Calculated properties

LDA predicts that InCuAgHf (F4̄3m, cubic) has a ΔHf of -0.14 eV per atom.
LDA predicts that GaAl4As3N2 (R3m) has a mean atomic volume of 17.2 A^3/atom.
WC gives cubic ReO₃ a density of states within about 0.2 eV of the Fermi energy of 0.221 states/eV per atom and a mean magnitude of the group velocity on the Fermi surface of 8.691 10⁵ m/s.
LDA predicts that Sr₂CaAs₂ (P3̄m1, trigonal) has an elastic stiffness constant C13 of 28.95 GPa, an elastic stiffness constant C33 of 59.40 GPa, an elastic stiffness constant C44 of 29.02 GPa, a Poisson's ratio from the Hill-averaged bulk and shear moduli of 0.317, a polycrystalline P-wave velocity of 4.027 km/s and an isotropic aggregate VS of 2.084 km/s.